Computed values

## (101) surface of α-cristobalite SiO2 with 4.9 Q³ silanols/nm², band of the Si-O stretch of OH bonded to Si (mixed with the motion of the slab's own bonds; 2 modes per cell) at the reacting site before the step O-HfBr3* + NH3 → O-HfBr2(NH2)* + HBr (earlier: HfBr4 binds at O-H and loses Br as HBr), slab model with a cell area of 1.6 nm²
rev-vdW-DF2 results
remark: such values missed their lab check in r2SCAN+rVV10
harmonic wavenumber (intensity-weighted mean): 952 cm-1

## MgZnSe2 [P-4m2], Pd_Mg, alloy with an ordered atomic arrangement
DD-RSH-CAM results
zero phonon line (hole capture at charge -1): 1.92 eV
relaxation energy (hole capture at charge -1): 0.34 eV
mean phonon energy (hole capture at charge -1): 25 meV
lower bound on the Huang Rhys factor (hole capture at charge -1): 13.7
classical barrier to nonradiative capture (hole capture at charge -1): 1.81 eV
emission peak if radiative (hole capture at charge -1): 1.57 eV